Calculated properties

Q: What does DFT (PBE) give for a 2D form of La$_3$LuTe$_{12}$ (remark: doubtful: the cell and its end members may not have kept one structure)?
A: The energy of mixing from LaTe3 and LuTe3 as such sheets is 7.202 meV/atom.